Simulation summary

S on Si's site with added H near the interface of SiO2 on Si0.75Ge0.25(001) strained to Si, 3.9 Å into the Si0.75Ge0.25 from interface 1 by HSE06 (remark: one site in one model; this method missed its lab check) -> (+1/0) charge transition level above the VBM of Si₀.₇₅Ge₀.₂₅ 0.78 eV
Te on Si's site near the interface of pseudomorphic Si0.75Ge0.25 on Si(001), 2.0 Å into the Si from interface 1, at a site bonded to 4 Si by TASK (remark: one site in one model; the same calculation in HSE06 missed its lab check) -> (+2/+1) charge transition level above the VBM of Si₀.₇₅Ge₀.₂₅ 0.32 eV, (+1/0) charge transition level above the VBM of Si₀.₇₅Ge₀.₂₅ 0.62 eV